First-principles data

With r2SCAN, we obtain for the (O$_{\mathrm{i}}$ + V$_{\mathrm{Zr}}$) complex in cubic Al1 Zr3 (Pm-3m, #221) (remark: not checked against measurements) a formation energy relative to the most stable O site in the extreme Zr-rich limit, where a native defect has zero formation energy of 1.92 eV, a formation energy relative to the most stable O site in the extreme Al-rich limit, where a native defect has zero formation energy of 1.49 eV and a formation energy above that of the most favorable O site, for chemical potentials at the middle of their allowed range of 1.70 eV.
With r2SCAN, we obtain for the (O$_{\mathrm{i}}$ + V$_{\mathrm{Al}}$) complex in hexagonal Al3 Y1 (P6$_3$/mmc, #194) (in a hole beside the vacant site) (remark: not checked against measurements) a formation energy relative to the most stable O site in the extreme Al-rich limit, where a native defect has zero formation energy of 1.58 eV, a formation energy relative to the most stable O site in the extreme Y-rich limit, where a native defect has zero formation energy of 0.40 eV and a formation energy above that of the most favorable O site, for chemical potentials at the middle of their allowed range of 0.99 eV.
With RPBE, we obtain for the (O$_{\mathrm{i}}$ + V$_{\mathrm{Li}}$) complex in cubic Al3 Li1 (Pm-3m, #221) (remark: not checked against measurements; probably only metastable against splitting into two defects) a formation energy relative to the most stable O site in the extreme Al-rich limit, where a native defect has zero formation energy of 0.61 eV, a formation energy relative to the most stable O site in the extreme Li-rich limit, where a native defect has zero formation energy of 0.95 eV and a formation energy above that of the most favorable O site, for chemical potentials at the middle of their allowed range of 0.78 eV.